According to HSE06+SOC, GaAs0.5Sb0.5/In0.25Al0.0625Ga0.6875As on AlP0.375Sb0.625(110) has a conduction band step from GaAs₀.₅Sb₀.₅ to In₀.₂₅Al₀.₀₆₂₅Ga₀.₆₈₇₅As of -0.432 eV, a valence band step from In₀.₂₅Al₀.₀₆₂₅Ga₀.₆₈₇₅As to GaAs₀.₅Sb₀.₅ of 0.334 eV, a theoretical band gap of GaAs₀.₅Sb₀.₅ of 0.681 eV and a theoretical band gap of In₀.₂₅Al₀.₀₆₂₅Ga₀.₆₈₇₅As of 0.582 eV.
According to HSE06+SOC, the ZnCdSe (Zn content 37.5%)/Zn₀.₅₆₂₅Cd₀.₄₃₇₅Se₀.₈₇₅Te₀.₁₂₅ heterojunction, pseudomorphic on InP(001) has a conduction band step from Zn₀.₃₇₅Cd₀.₆₂₅Se to Zn₀.₅₆₂₅Cd₀.₄₃₇₅Se₀.₈₇₅Te₀.₁₂₅ of 0.189 eV, a valence band step from Zn₀.₅₆₂₅Cd₀.₄₃₇₅Se₀.₈₇₅Te₀.₁₂₅ to Zn₀.₃₇₅Cd₀.₆₂₅Se of -0.207 eV, a theoretical band gap of Zn₀.₃₇₅Cd₀.₆₂₅Se of 1.62 eV and a theoretical band gap of Zn₀.₅₆₂₅Cd₀.₄₃₇₅Se₀.₈₇₅Te₀.₁₂₅ of 1.60 eV.
At the HSE06+SOC level, the ZnMgTe (Zn content 75%)/ZnTe heterojunction, pseudomorphic on ZnSe₀.₀₆₂₅Te₀.₉₃₇₅(001) shows a conduction band step from Zn₀.₇₅Mg₀.₂₅Te to ZnTe of 0.0163 eV, a valence band step from ZnTe to Zn₀.₇₅Mg₀.₂₅Te of -0.171 eV, a theoretical band gap of Zn₀.₇₅Mg₀.₂₅Te of 2.15 eV and a theoretical band gap of ZnTe of 1.99 eV.
According to HSE06+SOC, the InGaAs (In content 18.75%)/GaAsP (P content 18.75%) heterojunction, pseudomorphic on GaAs(001) has a conduction band step from In₀.₁₈₇₅Ga₀.₈₁₂₅As to GaAs₀.₈₁₂₅P₀.₁₈₇₅ of 0.290 eV, a valence band step from GaAs₀.₈₁₂₅P₀.₁₈₇₅ to In₀.₁₈₇₅Ga₀.₈₁₂₅As of 0.134 eV, a theoretical band gap of In₀.₁₈₇₅Ga₀.₈₁₂₅As of 1.03 eV and a theoretical band gap of GaAs₀.₈₁₂₅P₀.₁₈₇₅ of 1.46 eV.
At the HSE06+SOC level, ZnO/Mg0.375Zn0.625O on Cd0.125Zn0.875O(0001) shows a conduction band step from ZnO to Mg₀.₃₇₅Zn₀.₆₂₅O of 0.502 eV, a theoretical band gap of ZnO of 2.48 eV and a theoretical band gap of Mg₀.₃₇₅Zn₀.₆₂₅O of 3.33 eV.
At the HSE06+SOC level, the InAlSb (In content 62.5%)/InAlSb (In content 75%) heterojunction, pseudomorphic on In₀.₇₅Al₀.₂₅Sb(001) shows a conduction band step from In₀.₆₂₅Al₀.₃₇₅Sb to In₀.₇₅Al₀.₂₅Sb of -0.127 eV, a valence band step from In₀.₇₅Al₀.₂₅Sb to In₀.₆₂₅Al₀.₃₇₅Sb of -0.0254 eV, a theoretical band gap of In₀.₆₂₅Al₀.₃₇₅Sb of 0.682 eV and a theoretical band gap of In₀.₇₅Al₀.₂₅Sb of 0.529 eV.
According to HSE06+SOC, the GaAs/In₀.₁₂₅Ga₀.₈₇₅As₀.₀₆₂₅P₀.₉₃₇₅ heterojunction, pseudomorphic on GaAs(001) has a conduction band step from GaAs to In₀.₁₂₅Ga₀.₈₇₅As₀.₀₆₂₅P₀.₉₃₇₅ of 0.173 eV, a valence band step from In₀.₁₂₅Ga₀.₈₇₅As₀.₀₆₂₅P₀.₉₃₇₅ to GaAs of 0.292 eV, a theoretical band gap of GaAs of 1.30 eV and a theoretical band gap of In₀.₁₂₅Ga₀.₈₇₅As₀.₀₆₂₅P₀.₉₃₇₅ of 1.77 eV.
At the HSE06+SOC level, the InGaSb (In content 50%)/In₀.₃₇₅Al₀.₆₂₅As₀.₅Sb₀.₅ heterojunction, pseudomorphic on AlSb(001) shows a conduction band step from In₀.₅Ga₀.₅Sb to In₀.₃₇₅Al₀.₆₂₅As₀.₅Sb₀.₅ of 0.237 eV, a valence band step from In₀.₃₇₅Al₀.₆₂₅As₀.₅Sb₀.₅ to In₀.₅Ga₀.₅Sb of 0.550 eV, a theoretical band gap of In₀.₅Ga₀.₅Sb of 0.309 eV and a theoretical band gap of In₀.₃₇₅Al₀.₆₂₅As₀.₅Sb₀.₅ of 1.10 eV.
According to HSE06+SOC, In0.5Ga0.5As/In0.5Al0.5As on InP(001) has a conduction band step from In₀.₅Ga₀.₅As to In₀.₅Al₀.₅As of 0.501 eV, a valence band step from In₀.₅Al₀.₅As to In₀.₅Ga₀.₅As of 0.276 eV, a theoretical band gap of In₀.₅Ga₀.₅As of 0.652 eV and a theoretical band gap of In₀.₅Al₀.₅As of 1.43 eV.
At the HSE06+SOC level, the ZnCdTe (Zn content 12.5%)/Hg₀.₃₁₂₅Zn₀.₁₂₅Mg₀.₅₆₂₅Te heterojunction, pseudomorphic on Zn₀.₂₅Cd₀.₇₅Te(001) shows a conduction band step from Zn₀.₁₂₅Cd₀.₈₇₅Te to Hg₀.₃₁₂₅Zn₀.₁₂₅Mg₀.₅₆₂₅Te of 0.114 eV, a valence band step from Hg₀.₃₁₂₅Zn₀.₁₂₅Mg₀.₅₆₂₅Te to Zn₀.₁₂₅Cd₀.₈₇₅Te of 0.189 eV, a theoretical band gap of Zn₀.₁₂₅Cd₀.₈₇₅Te of 1.30 eV and a theoretical band gap of Hg₀.₃₁₂₅Zn₀.₁₂₅Mg₀.₅₆₂₅Te of 1.61 eV.
According to HSE06+SOC, the GaAsP (P content 56.25%)/In₀.₂₅Al₀.₆₂₅Ga₀.₁₂₅As heterojunction, pseudomorphic on In₀.₁₂₅Al₀.₈₇₅As(001) has a conduction band step from GaAs₀.₄₃₇₅P₀.₅₆₂₅ to In₀.₂₅Al₀.₆₂₅Ga₀.₁₂₅As of 0.126 eV, a valence band step from In₀.₂₅Al₀.₆₂₅Ga₀.₁₂₅As to GaAs₀.₄₃₇₅P₀.₅₆₂₅ of 0.195 eV, a theoretical band gap of GaAs₀.₄₃₇₅P₀.₅₆₂₅ of 1.52 eV and a theoretical band gap of In₀.₂₅Al₀.₆₂₅Ga₀.₁₂₅As of 1.84 eV.
At the HSE06+SOC level, the AlGaP (Al content 56.25%)/GaP heterojunction, pseudomorphic on GaP(001) shows a conduction band step from Al₀.₅₆₂₅Ga₀.₄₃₇₅P to GaP of 0.337 eV, a valence band step from GaP to Al₀.₅₆₂₅Ga₀.₄₃₇₅P of -0.330 eV, a theoretical band gap of Al₀.₅₆₂₅Ga₀.₄₃₇₅P of 2.21 eV and a theoretical band gap of GaP of 2.22 eV.
According to a dielectric-dependent hybrid+SOC, the BaHf₀.₇₅Ti₀.₂₅O₃/BaSn₀.₇₅Ge₀.₂₅O₃ heterojunction, pseudomorphic on BaSn₀.₇₅Ge₀.₂₅O₃(001) (remark: this method failed a lab check: barrier for electrons) has a conduction band step from BaHf₀.₇₅Ti₀.₂₅O₃ to BaSn₀.₇₅Ge₀.₂₅O₃ of -1.99 eV.
At the HSE06+SOC level, the MgSe/ZnSe heterojunction, pseudomorphic on ZnSe₀.₇₅Te₀.₂₅(001) shows a conduction band step from MgSe to ZnSe of -0.443 eV, a valence band step from ZnSe to MgSe of -0.907 eV, a theoretical band gap of MgSe of 3.54 eV and a theoretical band gap of ZnSe of 2.19 eV.
At the HSE06+SOC level, the InGaAs (In content 12.5%)/In₀.₃₇₅Al₀.₅Ga₀.₁₂₅P heterojunction, pseudomorphic on GaAs(001) shows a conduction band step from In₀.₁₂₅Ga₀.₈₇₅As to In₀.₃₇₅Al₀.₅Ga₀.₁₂₅P of 0.246 eV, a valence band step from In₀.₃₇₅Al₀.₅Ga₀.₁₂₅P to In₀.₁₂₅Ga₀.₈₇₅As of 0.791 eV, a theoretical band gap of In₀.₁₂₅Ga₀.₈₇₅As of 1.09 eV and a theoretical band gap of In₀.₃₇₅Al₀.₅Ga₀.₁₂₅P of 2.13 eV.
At the HSE06+SOC level, the InGaAs (In content 68.75%)/InAlAs (In content 56.25%) heterojunction, pseudomorphic on InP(001) shows a conduction band step from In₀.₆₈₇₅Ga₀.₃₁₂₅As to In₀.₅₆₂₅Al₀.₄₃₇₅As of 0.548 eV, a valence band step from In₀.₅₆₂₅Al₀.₄₃₇₅As to In₀.₆₈₇₅Ga₀.₃₁₂₅As of 0.268 eV, a theoretical band gap of In₀.₆₈₇₅Ga₀.₃₁₂₅As of 0.477 eV and a theoretical band gap of In₀.₅₆₂₅Al₀.₄₃₇₅As of 1.29 eV.
According to HSE06+SOC, InAs0.25P0.75/In0.8125Al0.1875P on InP(001) has a conduction band step from InAs₀.₂₅P₀.₇₅ to In₀.₈₁₂₅Al₀.₁₈₇₅P of 0.366 eV, a valence band step from In₀.₈₁₂₅Al₀.₁₈₇₅P to InAs₀.₂₅P₀.₇₅ of 0.216 eV, a theoretical band gap of InAs₀.₂₅P₀.₇₅ of 1.09 eV and a theoretical band gap of In₀.₈₁₂₅Al₀.₁₈₇₅P of 1.68 eV.
According to HSE06+SOC, the Ge/Si heterojunction, pseudomorphic on Si(001) has a conduction band step from Ge to Si of -0.392 eV, a valence band step from Si to Ge of 1.06 eV, a theoretical band gap of Ge of 0.455 eV and a theoretical band gap of Si of 1.12 eV. When the interface of Si with Ge is measured, the conduction band offset is 0.26 eV (in size, capacitance-voltage) and the valence band offset is 0.83 eV (in size, film, Ge pseudomorphically strained on Si, X-ray photoelectron spectroscopy).
According to HSE06+SOC, the GaSb/GaAsSb (Sb content 31.25%) heterojunction, pseudomorphic on GaAs₀.₃₇₅Sb₀.₆₂₅(001) has a conduction band step from GaSb to GaAs₀.₆₈₇₅Sb₀.₃₁₂₅ of -0.592 eV, a valence band step from GaAs₀.₆₈₇₅Sb₀.₃₁₂₅ to GaSb of 0.400 eV, a theoretical band gap of GaSb of 0.696 eV and a theoretical band gap of GaAs₀.₆₈₇₅Sb₀.₃₁₂₅ of 0.504 eV.
According to HSE06+SOC, the Zn₀.₆₈₇₅Cd₀.₃₁₂₅S₀.₃₇₅Se₀.₄₃₇₅Te₀.₁₈₇₅/ZnCdSe (Zn content 50%) heterojunction, pseudomorphic on Zn₀.₇₅Cd₀.₂₅Se(001) has a conduction band step from Zn₀.₆₈₇₅Cd₀.₃₁₂₅S₀.₃₇₅Se₀.₄₃₇₅Te₀.₁₈₇₅ to Zn₀.₅Cd₀.₅Se of -0.205 eV, a valence band step from Zn₀.₅Cd₀.₅Se to Zn₀.₆₈₇₅Cd₀.₃₁₂₅S₀.₃₇₅Se₀.₄₃₇₅Te₀.₁₈₇₅ of 0.164 eV, a theoretical band gap of Zn₀.₆₈₇₅Cd₀.₃₁₂₅S₀.₃₇₅Se₀.₄₃₇₅Te₀.₁₈₇₅ of 1.77 eV and a theoretical band gap of Zn₀.₅Cd₀.₅Se of 1.73 eV.
At the HSE06+SOC level, the AlAsSb (Sb content 12.5%)/GaAs heterojunction, pseudomorphic on GaAs(110) shows a conduction band step from AlAs₀.₈₇₅Sb₀.₁₂₅ to GaAs of -0.0264 eV, a valence band step from GaAs to AlAs₀.₈₇₅Sb₀.₁₂₅ of -0.268 eV, a theoretical band gap of AlAs₀.₈₇₅Sb₀.₁₂₅ of 1.60 eV and a theoretical band gap of GaAs of 1.30 eV.
At the HSE06+SOC level, the GaN/AlN heterojunction, pseudomorphic on Al₀.₅Ga₀.₅N(101̄0) shows a conduction band step from GaN to AlN of 1.19 eV, a theoretical band gap of GaN of 3.38 eV and a theoretical band gap of AlN of 5.47 eV. When the interface of AlN with GaN is measured, the conduction band offset is 2 eV (in size, (0001) face).
At the HSE06+SOC level, the Si/SiGe (Ge content 71.875%) heterojunction, pseudomorphic on Si(001) shows a conduction band step from Si to Si₀.₂₈₁₂₅Ge₀.₇₁₈₇₅ of 0.260 eV, a valence band step from Si₀.₂₈₁₂₅Ge₀.₇₁₈₇₅ to Si of -0.752 eV, a theoretical band gap of Si of 1.12 eV and a theoretical band gap of Si₀.₂₈₁₂₅Ge₀.₇₁₈₇₅ of 0.630 eV.
At the HSE06+SOC level, the AlP/AlGaP (Al content 68.75%) heterojunction, pseudomorphic on AlP(001) shows a conduction band step from AlP to Al₀.₆₈₇₅Ga₀.₃₁₂₅P of 0.163 eV, a valence band step from Al₀.₆₈₇₅Ga₀.₃₁₂₅P to AlP of -0.191 eV, a theoretical band gap of AlP of 2.25 eV and a theoretical band gap of Al₀.₆₈₇₅Ga₀.₃₁₂₅P of 2.22 eV.